Calculated properties

Compound & Space group & Case & Method & Remark & Result \\
\hline
V-Ag-Au compound V6AgAu & Pm-3, No. 200 & - & PET-MAD-S 1.6 (machine-learned potential) & without LO-TO splitting & top optical phonon 241 cm⁻¹ \\
Re-Ir compound Re3Ir & Pm-3m, No. 221 & at the lattice parameters of Mn3Ir & SevenNet-0 (machine-learned potential) & - & bulk modulus 1032 GPa \\